DFT results

DFT-r2SCAN predicts that interstitial H near the Si4O5N2/Si(001) interface (2.5 Å into the Si from interface 2, bonded to 2 Si at charge +1, bonded to 1 Si at charge -1) (remark: one site in one model; shallow levels aren't counted; its depth differs with its charge) has a stable charge with the Fermi level at the VBM of Si of 1 e and a stable charge with the Fermi level at the CBM of Si of -1 e.
DFT-HSE06 predicts that oxygen on a lattice site (O_Ge) in diamond-cubic Ge (space group Fd-3m, #227) (charge -1, 1 unpaired electron, O relaxed off the site, like an interstitial beside a vacancy) (remark: from a small supercell, whose images affect the defect strongly) has a distance from O to Ge (the 2 nearest Ge among the neighbors of O and of its starting site) of 1.84 Å, a distance from O to Ge (the 3rd nearest Ge among the neighbors of O and of its starting site) of 2.91 Å and a distance from O to Ge (the 4th nearest Ge among the neighbors of O and of its starting site) of 2.98 Å.
HSE06 on r2SCAN geometries predicts that an O atom (bonded to 3 In; 3.15 Å from the defect) at an O vacancy (charge 0; the missing O was bonded to 2 In and 1 Ga; nearest metals Ga at 1.1 Å, In at 2.0 Å, In at 3.0 Å, Zn at 3.2 Å and In at 3.6 Å) in a-InGaZnO4 model prepared by cooling at 270 K/ps (remark: such values missed their lab check; a learned potential made the glass; includes a lasting rearrangement of the glass) has a quadrupole coupling C_Q of ¹⁷O of 6.13 MHz.
optB88-vdW//rev-vdW-DF2 gives the reaction Al(CH3CH(CH2)CH3)(Cp)* → Al(Cp)* + CH3CH(CH2)CH3* on Al-terminated θ-CuAl2(001) (remark: this method puts whole depositions too far uphill; a bond is so stretched that an adsorbate may be little more than its pieces) a reaction energy (each species adsorbed separately) of 0.05 eV.
PBEsol on r2SCAN geometries gives Al on Ta's site in amorphous Cu50Ta50 (mean over sites) (remark: not checked against measurements; a learned potential made the glass; only 2 sites gave a value; sites were chosen for an easy hop of the host's atom) a binding energy to a neighbouring Ta vacancy (positive if they attract) of 0.03 eV and a barrier to hop into a neighbouring Ta vacancy of 0.24 eV.
B2GP-PLYP-D3(BJ)//ωB97X-D3(BJ) predicts that the gas-phase dissociation AlMe2(SiH3) → AlMe(SiH3) + CH3 (remark: not checked against measurements) has a bond dissociation energy at 0 K of 3.36 eV.
transition-state theory on optB88-vdW//r2SCAN+rVV10 gives (1-ethyl-1,4-cyclohexadiene)(ethylbenzene)ruthenium adsorbed on NH2/NH-terminated amorphous Si3N4 (4.3 NH2/nm², 4.3 NH/nm²) (1.16 nm² cell) (remark: not checked against measurements; crowded by its periodic images; one patch of a glass that a learned potential made; the slab has a lower form) a Arrhenius activation energy of molecular desorption (250 °C) of 1.06 eV, a log10 of the rate constant of molecular desorption in s⁻¹ (150 °C) of 5.5, a log10 of the rate constant of molecular desorption in s⁻¹ (250 °C) of 7.9, a log10 of the rate constant of molecular desorption in s⁻¹ (350 °C) of 9.5 and a log10 of the rate constant of molecular desorption in s⁻¹ (450 °C) of 10.7.
PBEsol + defect scattering theory gives a hydrogen interstitial (H_i) in hexagonal NbSi2 (space group P6222, #180) (remark: not checked against measurements) a residual resistivity in the dilute limit (averaged over directions) of 3.10 μΩ cm per at.%.
r2SCAN+rVV10 predicts that Na adatom on free-standing monolayer 2H-WSe2 (remark: depends on the cell's size; a carrier spreads over the cell; not checked against measurements) has a binding energy of the free neutral atom to the sheet (positive if bound) of 0.90 eV.
PBE0-D3(BJ)/SMD//B3LYP-D4 with no outer waters predicts that complex formation in water (C6H8N3O2⁻ + [Ru(H2O)6]³⁺ ⇌ [Ru(C6H8N3O2)(H2O)3]²⁺ + 3 H2O) (ligand, in any protonation state: L-histidinate) (remark: the same calculation in ωB97M-V/SMD missed its lab check; the method's mean absolute error on like measurements is 8.8 log units) has a log10 of the binding constant at 25 °C of 45.9.
LDA on r2SCAN geometries predicts that the cubic stacking inclusion, four layers thick, on (0001) in hexagonal BN (space group P63mc, #186) (both faces together) (remark: not checked against measurements) has a fault energy of -432 mJ/m².
binary-encounter-Bethe (BEB) theory on Hartree-Fock orbitals with an ωB97M-V threshold gives gaseous SbMe2(NCO) (name: (isocyanato)dimethylantimony) (remark: not checked against measurements) a total electron-impact ionization cross section at 70 eV of 13.8 Å², a total electron-impact ionization cross section at 100 eV of 13.5 Å², a total electron-impact ionization cross section at 200 eV of 10.8 Å², a total electron-impact ionization cross section at 500 eV of 6.33 Å² and a total electron-impact ionization cross section at 1000 eV of 3.85 Å².
RPBE gives the vacancy–ruthenium complex (v_Ti–Ru_Ti) in C54 TiSi2 (space group Fddd, #70) (in the lowest form on its migration path) (remark: a rival form or path lies close; not checked against measurements) a relaxation volume of -10.0 Å³.
PBEsol + defect scattering theory gives Si vacancy in Pd2Si (space group P-62m) (the 1b Si site) (remark: not checked against measurements; the crystal distorts easily, so it may depend on the cell; may not be converged with the cell's size) a residual resistivity in the dilute limit (averaged over directions) of 32.4 μΩ cm per at.%.
HSE06 on r2SCAN geometries gives an O atom (of a hydroxyl; neighbours In at 2.11 Å (which has 6 O), In at 2.13 Å (6 O); H at 0.973 Å; 0.97 Å from the defect) at interstitial H (charge +1; as a hydroxyl; nearest metals In at 2.6 Å, In at 2.6 Å, Ga at 2.7 Å, In at 3.1 Å and Zn at 3.2 Å) in amorphous In-Ga-Zn-O (In:Ga:Zn = 10:1:1) (remark: such values missed their lab check; a learned potential made the glass) a quadrupole coupling C_Q of ¹⁷O of -6.70 MHz and a field-gradient asymmetry η of 0.65.
RPBE on rescaled PBEsol geometries predicts that the [001]-oriented step edge on the (110) face of cubic Ta (space group Im-3m, #229) (unreconstructed, one layer high) (remark: the same calculation in r2SCAN+rVV10 missed its lab check) has a step formation energy per length (extrapolated to an isolated step from terraces 4.6 to 13.9 Å wide) of 114.2 meV/Å.
HSE06 on r2SCAN+rVV10 geometries gives polar orthorhombic (Pca21) ZrO2 with La on 6.25% of the cation sites, Ti on 3.12% of the cation sites and compensating vacancies on 1.56% of the O sites (stress-free, one quasi-random Zr29La2TiO63 cell) (remark: not checked against measurements) a calculated band gap (counting any defect levels) of 4.67 eV.
DFT-r2SCAN gives 3C-SiC (space group F-43m) with 0.926% of the C atoms replaced by Ga (4.5×10²⁰ cm⁻³) (periodic array of neutral dopants, at the undoped r2SCAN lattice, no spin-orbit coupling) (remark: not checked against measurements) a band velocity relative to the undoped band's (corrected for the array's band folding, valence band, at the level that one hole per dopant would reach) of 0.97, a spectral weight kept by the unfolded band (valence band, at the level that one hole per dopant would reach) of 79 %, a share of the band on Ga (valence band, at the level that one hole per dopant would reach) of 0.4 % and a share of the band on the replaced atom before doping (valence band, at the level that one hole per dopant would reach) of 0.7 %.
rev-vdW-DF2 on r2SCAN+rVV10 geometries predicts that single Rh atom on freestanding monolayer 1H-MoSe2 with one Mo and three adjacent Se atoms removed from the upper face (remark: not checked against measurements; leaving the opening costs more) has a barrier to pass through the sheet from where it lands (from above) of 0.85 eV and a barrier to pass through the sheet from where it lands (from below) of 0.85 eV.
rev-vdW-DF2//r2SCAN+rVV10 gives SiF3 adsorbate on a hydroxylated α-Al2O3(0001) surface with a bridging OH coverage of 15.3 per nm² (coverage 0.73 per nm², intact) (remark: not checked against measurements) an adsorption energy (negative if bound) of -0.85 eV.
transition-state theory on r2SCAN-D4//PBE0-D3(BJ) gives the gas-phase reaction Mo(OEt)6 + NH3 → Mo(NH2)(OEt)5 + EtOH (remark: not checked against measurements; the barrier from the reactants' complex may be much higher) a log10 of the rate per molecule in s⁻¹ under 100 Pa of the co-reactant (200 °C) of -8.7, a log10 of the rate per molecule in s⁻¹ under 100 Pa of the co-reactant (300 °C) of -6.9 and a log10 of the rate per molecule in s⁻¹ under 100 Pa of the co-reactant (400 °C) of -5.6.
DFT-HSE06 gives Mg/Zr co-substituted wurtzite GaN with cation-site fractions of 12.5% Mg and 12.5% Zr (stress-free, one quasi-random Ga36Mg6Zr6N48 cell, single domain) (remark: not checked against measurements) an elastic constant C11 of 304 GPa, an elastic constant C12 of 133 GPa, an elastic constant C13 of 109 GPa, an elastic constant C33 of 266 GPa and an elastic constant C44 of 85 GPa.
DFT-r2SCAN gives a Si dangling bond (backed by three Si) near the interface of SiO2 on Si(001) (0.8 Å into the Si from interface 2) (remark: one site in one model; one charge is only metastable; the same calculation in HSE06 failed its lab check) a transition level above valence band of Si (+1/0) of -0.35 eV.
harmonic transition-state theory on r2SCAN+rVV10//rev-vdW-DF2 gives the reaction Ir(C2H4)2(Cp)* + O* → Ir(cyclo[CCHCHCHCH])(C2H4)2* + OH* on Ir(111) (remark: the same calculation in rev-vdW-DF2 missed its lab check on barriers; a lower path, on which other bonds change too, may exist) a log10 of the forward rate constant in s⁻¹ (200 °C, per site at unit coverages) of 6.1, a log10 of the forward rate constant in s⁻¹ (300 °C, per site at unit coverages) of 7.3, a log10 of the forward rate constant in s⁻¹ (400 °C, per site at unit coverages) of 8.2 and a log10 of the backward rate constant in s⁻¹ (300 °C, per site at unit coverages) of -15.9.
a collision-limit estimate on ωB97M-V//PBE0-D3(BJ) gives the gas-phase reaction [BH2(vinyl)]2 → 2 BH2(vinyl) (remark: not checked against measurements) a log10 of an upper bound on the high-pressure rate constant in s⁻¹ (200 °C) of 6.4, a log10 of an upper bound on the high-pressure rate constant in s⁻¹ (300 °C) of 8.7 and a log10 of an upper bound on the high-pressure rate constant in s⁻¹ (400 °C) of 10.3.
r2SCAN-D4//ωB97X-D3(BJ) predicts that the gas-phase dissociation Al(vinyl)3 → Al(vinyl)2 + C2H3 (remark: not checked against measurements) has a bond dissociation energy at 0 K of 3.64 eV.
HSE06-D3(BJ) on r2SCAN+rVV10 geometries gives a stack of MoS2, MoS2 and WS2 (bottom to top) in AbA BcB CbC stacking (sites lettered from the bottom, anions in capitals, strained to a common lattice) (remark: not checked against measurements) an electrostatic potential step (vacuum above minus below) of -27.3 mV and an out-of-plane 2D polarization (positive upward) of -0.242 pC/m.
one-shot HSE06 on r2SCAN+rVV10 orbitals and geometries predicts that a free-standing (010) film of 6 cation layers cut from monoclinic (P21/c) ZrO2 (with 2 HF taken up on each face per 27 Å² cell) (remark: not checked against measurements) has a surface energy (mean of both faces, relative to the crystal and free HF at 0 K) of -0.82 J/m2, an energy relative to the bulk monoclinic (P21/c) phase and free HF at 0 K of -228.9 meV per cation and an energy change from the bare film (per HF taken up, negative if favorable) of -1.770 eV.
r2SCAN+rVV10 with HSE06 band edges predicts that In on As's site in As2Se3 (space group C2/m) (on the 4i site with 6 Se neighbours at a mean 2.68 Å, with the pure elements as reservoirs) (remark: not checked against measurements) has a formation energy with Fermi level in mid gap of -1.34 eV and a most stable charge with Fermi level in mid gap of 0.00 e.
PW6B95-D3(BJ)//ωB97X-D3(BJ) predicts that the gas-phase abstraction Ru(PhEt)(chd) + OH → Ru(cyclo[CH2CHCHCHCHCH])(PhEt) + H2O (PhEt: ethylbenzene, chd: 1,3-cyclohexadiene) (remark: the same calculation in ωB97M-V missed its lab check on activation energies; part of the path wasn't followed, so the barrier may be higher) has an activation enthalpy at 298 K (from separated reactants, doublet path) of -63.6 kJ/mol.
DFT (LDA) predicts that the polar Pca2₁ phase of ZrO2 with 6.25 cat.% Al and 6.25 cat.% Ta ((001) film at -2% biaxial strain, one quasi-random Zr28Al2Ta2O64 cell) (remark: not checked against measurements) has a calculated band gap (counting any defect levels) of 3.60 eV.
optB88-vdW//rev-vdW-DF2 predicts that the reaction Ti(CH3)(Cp)* → Ti(CH3)* + (Cp)* on N/Ti-terminated TiN(100) (remark: the same calculation in rev-vdW-DF2 missed its lab check; only an estimate, as no saddle converged) has an activation barrier from the adsorbed reactant of 2.43 eV.